Computed values

When a complex of a beryllium dopant on a gallium site and a scandium dopant on a gallium site in hexagonal gallium nitride is calculated with HSE06, the net spin moment (charge 0) is 1 μB and the net spin moment (charge -1) is 0 μB.
We ran r2SCAN on ScCu2Si2(001) (No. 139) (terminated by a half-occupied layer of Sc over Si) and found that its outer atoms move out from slab middle (Sc) is -0.42 Å.